Simulation summary

P42/mnm MnF2(101) on P42/mnm NiF2(100) by r²SCAN+rVV10 with HSE06 band edges → valence offset (film less substrate) 1.20 eV, conduction offset (film less substrate) 0.0314 eV
WTeS/MoSeTe bilayer by r²SCAN+rVV10 with HSE06 band edges → electron barrier from the lower sheet into the upper -0.893 eV
rhombohedral Al$_2$O$_3$(0001)/SnO$_2$(100) heterostructure by r²SCAN+rVV10 with HSE06 band edges → valence offset (film less substrate) 1.66 eV, conduction offset (film less substrate) 7.00 eV
SrN$_2$O$_6$(100) with a CaS(100) overlayer by r²SCAN+rVV10 → work of separation 0.285 J/m², shortest distance across 2.47 Å, interface dipole 0.0249 eV
ScTc$_2$SiC (space group Cmcm, orthorhombic), partner: GaN(10-10) by r²SCAN+rVV10 → work of adhesion to GaN(10−10) by r2SCAN+rVV10 2.38 J/m², wetting ratio with GaN(10−10) by r2SCAN+rVV10 0.51
Pd(110) contact on CaS(100), lattice match 2 by r²SCAN+rVV10 with HSE06 band edges (remark: this method failed a lab check: a barrier's change between two metals on one substrate) → electron barrier 1.44 eV, hole barrier 1.95 eV
amorphous Ta$_{0.6}$Nd$_{0.4}$O$_{1.28}$N$_{0.55}$–4H-SiC interface by r²SCAN with hybrid band edges (remark: a learned potential made the glass; this method failed a lab check: barrier for electrons; 4f levels left out) → electron barrier -0.441 eV
AlP(110)/rhombohedral LaAlO$_3$(10$\bar{1}$4) heterostructure by r²SCAN+rVV10 with HSE06 band edges → valence offset (film less substrate) 3.29 eV, conduction offset (film less substrate) 0.312 eV
Zr$_3$Ru (space group P4/mmm, tetragonal) by r2SCAN meta-GGA → density 7.73 g/cm³, energy above competing phases 43 meV/atom, cohesive energy 6.16 eV/atom, states at Fermi level 0.87 per eV per atom
Li$_3$Sb(111) with a PrPt$_2$(111) overlayer by r²SCAN+rVV10 → shortest distance across 2.44 Å, interface dipole 1.74 eV
Ba$_2$NF(10$\bar{1}$4) with a SrF$_2$(110) overlayer, lattice match 3 by r²SCAN+rVV10 → work of separation 0.816 J/m², shortest distance across 2.53 Å, interface dipole 0.0238 eV
FeSe$_2$(001) with a WS$_2$(0001) overlayer by r²SCAN+rVV10 → work of separation 0.327 J/m², shortest distance across 3.26 Å, interface dipole 0.0366 eV
In$_{0.875}$Ga$_{0.125}$As$_{0.4375}$P$_{0.5625}$/InP interface, pseudomorphic on InP(001) by HSE06 with spin–orbit coupling → electron barrier from the first layer into the second 0.197 eV, hole barrier from the first layer into the second 0.248 eV, theoretical first layer's gap 0.939 eV, theoretical second layer's gap 1.38 eV
SnS(100)/Ag$_5$SbS$_4$(010) heterostructure by r²SCAN+rVV10 with HSE06 band edges → valence offset (film less substrate) 1.19 eV, conduction offset (film less substrate) 0.940 eV
LaYScAlO6 (space group P-1), (1-12) surface by r2SCAN meta-GGA → surface energy 1.41 J/m2
Li$_3$Zn$_2$Be$_8$B$_3$O$_{16}$ (space group Pc, monoclinic), (010) slab by r2SCAN meta-GGA → ionization energy 6.20 eV
CdSe/InAlP (In fraction 0.875) interface, pseudomorphic on CdS$_{0.5625}$Se$_{0.4375}$(110) by HSE06 with spin–orbit coupling → hole barrier from the first layer into the second -0.333 eV, theoretical first layer's gap 1.35 eV, theoretical second layer's gap 1.28 eV
F-43m BeS(110) on Fd-3m MgAl2O4(110) by r²SCAN+rVV10 with HSE06 band edges → valence offset (film less substrate) 2.05 eV, conduction offset (film less substrate) -1.14 eV
Ta$_2$V$_3$Ge (space group P6$_3$/mmc, hexagonal) by r2SCAN meta-GGA → volume 14.9 Å³/atom
WSe$_2$(0001)/trigonal Pr$_2$O$_3$(0001) heterostructure by r²SCAN+rVV10 with HSE06 band edges (remark: 4f levels left out) → valence offset (film less substrate) 1.42 eV, conduction offset (film less substrate) -2.37 eV
IrSb$_3$(110) with a V(110) overlayer, lattice match 2 by r²SCAN+rVV10 → shortest distance across 2.40 Å
AlWO$_4$(20$\bar{1}$) with a BaNbO$_3$(110) overlayer by r²SCAN+rVV10 (remark: this method failed a lab check: work of separation) → work of separation 1.31 J/m²
BaSb$_2$O$_6$(10$\bar{1}$1)/CdTe(110) heterostructure by r²SCAN+rVV10 with HSE06 band edges → valence offset (film less substrate) -2.96 eV, conduction offset (film less substrate) 0.611 eV
Fe(110) deposited on LaScO$_3$(100) by r²SCAN+rVV10 → spacing 1.60 Å